crystal & system & theory & remark & result \\
\hline
shorted capacitor of polar (Pca21) Hf0.5Zr0.5O2 (001) on Ti-ended TiN(111) and under Mo(110) & 8 cation planes thick, ordered alloy, rock-salt TiN and bcc Mo strained to fit the film, abrupt single-domain model, polarization counted from cubic fluorite, polarized toward the top interface, at the interface that the polarization points away from & r²SCAN+rVV10 & not checked against measurements & areal density of contacts from the film's O to the electrode's Ti 22.7 per nm²; shortest length of contacts from the film's O to the electrode's Ti 2.07 Å; mean length of contacts from the film's O to the electrode's Ti 2.15 Å; areal density of contacts from the film's Zr to the electrode's Ti 12.6 per nm²; shortest length of contacts from the film's Zr to the electrode's Ti 2.93 Å; mean length of contacts from the film's Zr to the electrode's Ti 3.43 Å \\
ferroelectric Pca2_1 Hf0.5Zr0.5O2(001) film sandwiched between Ti-terminated TiN(111) electrodes under short-circuit conditions & 8 cation planes thick, ordered alloy, rock-salt TiN strained to fit the film, abrupt single-domain model, polarization counted from cubic fluorite, with Ta in place of all the outermost cations and 1/2 O added for each outermost cation at its top interface, polarized toward the top interface, at the interface that the polarization points toward & r²SCAN+rVV10 & not checked against measurements & areal density of contacts from the film's O to the electrode's Ti 21.5 per nm²; shortest length of contacts from the film's O to the electrode's Ti 1.99 Å; mean length of contacts from the film's O to the electrode's Ti 2.15 Å; areal density of contacts from the film's Ta to the electrode's Ti 26.5 per nm²; shortest length of contacts from the film's Ta to the electrode's Ti 2.67 Å; mean length of contacts from the film's Ta to the electrode's Ti 3.12 Å \\
a shorted capacitor of polar (Pca21) Hf0.5Zr0.5O2 (001) on Ti-ended TiN(111) and under Ir(111) & 8 cation planes thick, ordered alloy, rock-salt TiN and fcc Ir strained to fit the film, abrupt single-domain model, polarization counted from cubic fluorite, polarized away from the top interface, at the interface that the polarization points toward & r²SCAN+rVV10 & not checked against measurements; the top electrode is strained by up to 6.9%; the film became distorted at an interface; the film reconstructed here & areal density of contacts from the film's O to the electrode's Ti 22.7 per nm²; shortest length of contacts from the film's O to the electrode's Ti 2.08 Å; mean length of contacts from the film's O to the electrode's Ti 2.18 Å; areal density of contacts from the film's Hf to the electrode's Ti 12.6 per nm²; shortest length of contacts from the film's Hf to the electrode's Ti 2.88 Å; mean length of contacts from the film's Hf to the electrode's Ti 3.29 Å \\